Within r2SCAN+SOC, the Al_{Ni} defect (next to 1 Ge, 3 Ni, 6 Ru and 4 Si) in trigonal Ru2Ni5Ge2Si2 (P3m1, No. 156) (1/15 substitution) is found to have a near-Fermi-level density of states (DOS, window half-width ≈ 0.4 eV) of 0.488 states/eV per atom.
Within r2SCAN+SOC, the Ti_{Ge} defect in tetragonal Hf3Ge2 (P4/mbm, No. 127) (1/12 substitution) is found to have a near-Fermi-level density of states (DOS, window half-width ≈ 0.4 eV) of 0.612 states/eV per atom.